Task: estimate the r2SCAN+D3(BJ) result for W2V2STe7 (P3m1).
Answer: density 7.866 g/cm³, mean distance to the nearest neighbour 2.659 Å, lattice constant a 3.520 Å, lattice constant c 27.43 Å and mean distance from the W site to its 6 nearest neighbours 2.720 Å